First-principles data

Within PBEsol on rescaled r²SCAN geometries, interstitial S in Ru2Al3 (space group I4/mmm) (most stable site, S next to 2 Al and 4 Ru, S taken from S2 gas) (remark: not checked against measurements) is found to have a solution energy without ZPE correction of 1.16 eV and a ΔE_sol (with r2SCAN ZPE correction) of 1.21 eV.
One N2 molecule in amorphous phase of MgSiO₃ (most stable site in a single supercell, center 2.5 Å from the nearest unperturbed host atom, shortest guest–host distance d(N–Mg) = 2.44 Å) was studied in r²SCAN+rVV10 (remark: not checked against measurements; a learned potential made the glass; bonds of the glass change), where its ΔE_sol (free gas → dissolved state, negative if exothermic) equals 0.01 eV and its E_sol(with ZPE) − E_sol(without ZPE) equals 0.05 eV.
The Ta_V defect in vanadium nitride (space group P-6m2) was studied in RPBE on r²SCAN geometries (remark: not checked against measurements), where its dissolution energy of Ta with elemental bulk Ta and V as reference states equals 0.44 eV.
A vanadium interstitial defect in niobium disilicide (space group P6₂22) was studied in optB86b-vdW on r²SCAN geometries (remark: not checked against measurements), where its heat of solution of V from bulk vanadium equals 3.21 eV.
Within RPBE on rescaled r²SCAN geometries, fluorine trapped by the hafnium vacancy in hafnium carbide (space group Fm-3m) (F at Hf vacancy, 5 Hf and 1 C neighbours, host C displaced off lattice sites, vacancy formation included, F₂ gas and elemental Hf references) (remark: not checked against measurements) is found to have a solution energy without ZPE correction of 3.67 eV and a ΔE_sol (with r2SCAN ZPE correction) of 3.69 eV.
Fluorine trapped by the niobium vacancy in niobium monocarbide (space group Fm-3m) (F in a Nb vacancy surrounded by 5 Nb and 7 C, C host atoms displaced from ideal sites, vacancy creation included, F supplied by HF decomposition to H₂, removed Nb to pure Nb) was studied in PBEsol on rescaled r²SCAN geometries (remark: not checked against measurements; the defect's cell may have distorted, which slightly raises its energy), where its solution energy without ZPE correction equals 5.61 eV and its ΔE_sol (with r2SCAN ZPE correction) equals 5.54 eV.
Within PBEsol on rescaled r²SCAN geometries, interstitial B in Ni2Al3 (space group P-3m1) (most stable site, B taken from α-rhombohedral B) (remark: not checked against measurements; the lowest interstitial has a host atom off its site, which may take a high barrier to reach; in the undisturbed crystal it would dissolve less, bind to vacancies more strongly and perhaps move faster) is found to have a solution energy without ZPE correction of 1.64 eV.
Within PBEsol on rescaled r²SCAN geometries, fluorine trapped by the vanadium vacancy in vanadium disilicide (space group P6₂22) (F coordinated by 3 Si, vacancy formation energy included, F from HF releasing H₂, removed V referenced to elemental V) (remark: not checked against measurements) is found to have a solution energy without ZPE correction of 4.76 eV and a ΔE_sol (with r2SCAN ZPE correction) of 4.70 eV.